DFT results

According to WC, Cr₂Ru₃Ir₃ in Fmmm (remark: doubtful: it includes the strain energy of another functional's geometry) has an energy of mixing from CrIr3 and CrRu3 in the Pm-3m structure of -23.78 meV/atom.
At the PBEsol level, Cr₂Ru₅Ir in I4/mmm (remark: not the ground state; doubtful: the cell and its end members may not have kept one structure) shows an energy of mixing from CrIr3 and CrRu3 in the Pm-3m structure of -17.18 meV/atom.